{"compound": "gas-phase ion-pair formation e⁻ + ScCl3(NCMe) → ScCl2(NCMe)⁺ + Cl⁻ + e⁻", "system": "NCMe: acetonitrile", "method": "PBE0-D3(BJ)//ωB97X-D3(BJ)", "remark": "not checked against measurements", "thermochemical threshold energy at 0 K [eV]": 7.45}
{"compound": "the gas-phase dissociative electron attachment e⁻ + MeNHNH2 → CH3NHNH + H⁻", "system": "parent molecule: methylhydrazine", "method": "r2SCAN-D4//ωB97X-D3(BJ)", "remark": "not checked against measurements", "thermochemical threshold energy at 0 K [eV]": 2.50}